First-principles data

When monoclinic dirubidium tungstate (C2/m) is calculated with r2SCAN's bands fitted to HSE06's (with spin-orbit coupling), the Eg of the adopted band structure in HSE06 with spin-orbit interaction is 6.17 eV.
When rhombohedral ordered SrSe₀.₅S₀.₅ (R3̄m) is calculated with r2SCAN's bands fitted to HSE06's (with spin-orbit coupling), the Eg of the adopted band structure in HSE06 with spin-orbit interaction is 3.07 eV.
When GeSiS4 (I-4) is calculated with r2SCAN's bands fitted to HSE06's (with spin-orbit coupling), the Eg of the adopted band structure in HSE06 with spin-orbit interaction is 3.56 eV.
We ran r2SCAN's bands fitted to HSE06's (with spin-orbit coupling) on orthorhombic BiScS₃ (Pnma) (temperature: 600, bands: hse06, carriers: holes, doping: 19) and found that its Eg of the adopted band structure in HSE06 with spin-orbit interaction is 1.80 eV.
When Y6WO12 (R-3) is calculated with r2SCAN's bands fitted to HSE06's (with spin-orbit coupling), the Eg of the adopted band structure in HSE06 with spin-orbit interaction is 4.47 eV.
We ran r2SCAN's bands fitted to HSE06's (with spin-orbit coupling) on orthorhombic ordered CdSe₀.₂₅S₀.₇₅ (Pmn2₁) and found that its Eg of the adopted band structure in HSE06 with spin-orbit interaction is 2.00 eV.
We ran r2SCAN's bands fitted to HSE06's (with spin-orbit coupling) on SrSn3S4 (Pm) and found that its Eg of the adopted band structure in HSE06 with spin-orbit interaction is 1.04 eV.
When spinel zinc gallium oxide is calculated with r2SCAN's bands fitted to HSE06's (with spin-orbit coupling), the Eg of the adopted band structure in HSE06 with spin-orbit interaction is 4.40 eV.
We ran r2SCAN's bands fitted to HSE06's (with spin-orbit coupling) on rhombohedral MgSb₂Te₄ (R3̄m) and found that its Eg of the adopted band structure in HSE06 with spin-orbit interaction is 0.30 eV.
When orthorhombic MgHg₂Se₂S (Cmc2₁) is calculated with r2SCAN's bands fitted to HSE06's (with spin-orbit coupling), the Eg of the adopted band structure in HSE06 with spin-orbit interaction is 1.21 eV.
We ran r2SCAN's bands fitted to HSE06's (with spin-orbit coupling) on triclinic TlSeS₂ (P1) and found that its Eg of the adopted band structure in HSE06 with spin-orbit interaction is 1.25 eV.
We ran r2SCAN's bands fitted to HSE06's (with spin-orbit coupling) on monoclinic Sr₃Ga₂P₄ (C2/c) and found that its Eg of the adopted band structure in HSE06 with spin-orbit interaction is 1.77 eV.